Calculated properties

Calculations on dissolved Mo in TaN [P-62m] (chemical potentials bounded by the elemental phases or spontaneous vacancy formation, competing compounds not considered) with r2SCAN (remark: this method missed its lab check; may not be converged with the cell's size; this route is in doubt) yield an equilibrium activation energy of diffusion by Ta vacancies, from its most stable site (Ta-rich) of 6.73 eV and an equilibrium activation energy of diffusion by Ta vacancies, from its most stable site (N-rich) of 4.03 eV.
Calculations on dissolved Cd in TaC [Fm-3m] (chemical potentials bounded by the elemental phases or spontaneous vacancy formation, competing compounds not considered) with r2SCAN (remark: this method missed its lab check; this route is in doubt) yield an equilibrium activation energy of diffusion by Ta vacancies, from its most stable site (Ta-rich) of 7.83 eV and an equilibrium activation energy of diffusion by Ta vacancies, from its most stable site (C-rich) of 7.20 eV.